Calculated properties

HSE06 ΔSCF on r²SCAN+rVV10 geometries run on fluorinated monoclinic HfO2(-111) surface (18.3 F/nm²), Si atom (bonded to 3 H and N; Si-N 1.70 Å) of intact adsorbed trisilylamine, surface coverage 0.76 nm⁻² (remark: its lab check passed, but had no case like this; the surface is metastable, as it has a lower form; a bond of the surface opens) finished: core-level Si 2p3/2 binding energy (from the vacuum level of the adsorbate-free surface, calibrated to one measured line) = 107.29 eV
PBEsol ΔSCF on r²SCAN+rVV10 geometries run on Si(111) surface with each outermost Si atom capped by one Cl atom, surface Si atom (bonded to 3 Si, and to F of the adsorbate; 5.4 Å below the adsorbate-free surface's top heavy atom) beside reacted F2 (split into 2 × F (on Si)), surface coverage 0.87 nm⁻² (remark: other products may be lower) finished: core-level Si 2p3/2 binding energy (from the vacuum level of the adsorbate-free surface, calibrated to one measured line) = 106.18 eV, core-level Si 2p3/2 binding-energy shift (relative to the substrate's own line) = 1.04 eV
RPBE ΔSCF on r²SCAN+rVV10 geometries run on bare NiSi(010), in the setting Pnma, whose b is the shortest axis, surface Si atom (bonded to H, 4 Ni and Si; 0.2 Å above the adsorbate-free surface's top heavy atom) beside reacted BuSH (split into C4H9S (on Si) and H (on Si)), coverage 0.89 per nm² (remark: its lab check passed, but had no case like this; the thin slab distorts; the surface is metastable, as it has a lower form; other products may be lower) finished: core-level Si 2p3/2 binding energy (from the Fermi level, calibrated to one measured line) = 99.24 eV, core-level Si 2p3/2 binding-energy shift (relative to the substrate's own line) = -0.43 eV
HSE06 ΔSCF on r²SCAN+rVV10 geometries run on hydroxylated wurtzite ZnO(10-10), with 3.0 terminal OH, 3.0 bridging OH and 3.0 H2O per nm², Si atom (in C3H9Si; bonded to 3 C, and to O of the surface) of reacted SiMe3Cl (split into C3H10OSi (with OH from the slab, with no bond to the surface) and Cl (on Zn)), coverage 0.75 per nm² (remark: its lab check passed, but had no case like this; other products may be lower) finished: core-level Si 2p3/2 binding energy (from the vacuum level of the adsorbate-free surface, calibrated to one measured line) = 105.79 eV
HSE06 ΔSCF on r²SCAN+rVV10 geometries run on α-cristobalite SiO2(101) with 4.9 single silanols per nm², Si atom (in C8H24GeO2SbSi2; bonded to 3 C and Sb; one of 2 alike) of the adsorbed product of the step O-Ge(OMe)3* + Sb(SiMe3)3 → O-Ge(OMe)2(Sb(SiMe3)2)* + SiMe3(OMe) (earlier: Ge(OMe)4 binds at O-H and loses OMe as MeOH), coverage 0.61 per nm² (remark: its lab check passed, but had no case like this; the product may have lower forms; less sure, as electrons probably drifted into a level that the hole pulls down) finished: core-level Si 2p3/2 binding energy (from the vacuum level of the adsorbate-free surface, calibrated to one measured line) = 105.90 eV, core-level Si 2p3/2 binding-energy shift (relative to the substrate's own line) = -2.79 eV
r²SCAN ΔSCF on r²SCAN+rVV10 geometries run on adsorbate-free β-Ga2O3(010), Si atom (in SiH2; bonded to 2 H, and to 2 O of the surface) of reacted SiH2Cl2 (split into SiH2 (on O) and 2 × Cl (on Ga)), surface coverage 0.73 nm⁻² (remark: its lab check passed, but had no case like this; the surface is metastable, as it has a lower form; other products may be lower) finished: core-level Si 2p3/2 binding energy (from the vacuum level of the adsorbate-free surface, calibrated to one measured line) = 107.95 eV
PBEsol ΔSCF on r²SCAN+rVV10 geometries run on AlN(10-10), with one OH on each top Al and one H on each top N, Si atom (in Cl5Si2; bonded to 3 Cl and Si) of the adsorbed product of the step O-H* + Si2Cl6 → O-Si(SiCl3)Cl2* + HCl (SiCl3 = trichlorosilyl), coverage 1.08 per nm² (remark: its lab check passed, but had no case like this; the surface is metastable, as it has a lower form; the product may have lower forms) finished: core-level Si 2p3/2 binding energy (from the vacuum level of the adsorbate-free surface, calibrated to one measured line) = 107.58 eV
PBEsol ΔSCF on r²SCAN+rVV10 geometries run on adsorbate-free β-Si3N4(0001), surface Si atom (bonded to 3 N, and to C of the adsorbate; 0.2 Å below the adsorbate-free surface's top heavy atom; one of 2 alike) beside reacted AlMe2(OiPr) (split into Al (on N), 2 × CH3 (on Si) and C3H7O (on Si)), surface coverage 0.67 nm⁻² (remark: its lab check passed, but had no case like this; the surface is metastable, as it has a lower form; other products may be lower) finished: core-level Si 2p3/2 binding energy (from the vacuum level of the adsorbate-free surface, calibrated to one measured line) = 106.86 eV, core-level Si 2p3/2 binding-energy shift (relative to the substrate's own line) = 0.14 eV
r²SCAN ΔSCF on r²SCAN+rVV10 geometries run on bare Ta(110), Si atom (in ClSi; bonded to Cl, and to 4 Ta of the surface) of reacted SiHCl3 (split into ClSi (on Ta), H (on Ta) and 2 × Cl (on Ta)), coverage 0.81 per nm² (remark: its lab check passed, but had no case like this; other products may be lower) finished: core-level Si 2p3/2 binding energy (from the Fermi level, calibrated to one measured line) = 98.88 eV
PBEsol ΔSCF on r²SCAN+rVV10 geometries run on bare, unpassivated (101) surface of the anatase polymorph of TiO2, Si atom (bonded to 3 C and Cl) of intact adsorbed SiMe3Cl, surface coverage 0.86 nm⁻² (remark: its lab check passed, but had no case like this; at best metastable, as a reacted form is lower) finished: core-level Si 2p3/2 binding energy (from the vacuum level of the adsorbate-free surface, calibrated to one measured line) = 106.71 eV
HSE06 ΔSCF on r²SCAN+rVV10 geometries run on bare Cu2O(111), Si atom (bonded to 2 N and 2 C) of intact adsorbed SiMe2(NMe2)2, coverage 0.81 per nm² (remark: its lab check passed, but had no case like this; another termination may be more stable; the surface is metastable, as it has a lower form) finished: core-level Si 2p3/2 binding energy (from the vacuum level of the adsorbate-free surface, calibrated to one measured line) = 106.70 eV
r²SCAN ΔSCF on r²SCAN+rVV10 geometries run on Cl/Si0.5Ge0.5(100)-(2×1) with two Cl per dimer, one on each atom, Si atom (in SiH3; bonded to 3 H, and to Ge of the surface) of reacted Si2H6 (split into ClH3Si (with Cl from the slab, with no bond to the surface) and SiH3 (on Ge)), surface coverage 0.82 nm⁻² (remark: its lab check passed, but had no case like this; one random arrangement of the alloy; other products may be lower) finished: core-level Si 2p3/2 binding energy (from the vacuum level of the adsorbate-free surface, calibrated to one measured line) = 105.53 eV, core-level Si 2p3/2 binding-energy shift (relative to the substrate's own line) = 0.22 eV, initial-state part of the Si 2p3/2 shift (relative to the substrate's own line) = -0.86 eV, final-state (screening) part of the Si 2p3/2 shift (relative to the substrate's own line) = 1.08 eV
r²SCAN ΔSCF on r²SCAN+rVV10 geometries run on hydroxylated monoclinic ZrO2(-111), with 4.5 bridging OH per nm², Si atom (bonded to 3 H and Si) of intact adsorbed Si2H6, coverage 0.75 per nm² (remark: its lab check passed, but had no case like this; a bond of the surface opens) finished: core-level Si 2p3/2 binding energy (from the vacuum level of the adsorbate-free surface, calibrated to one measured line) = 104.20 eV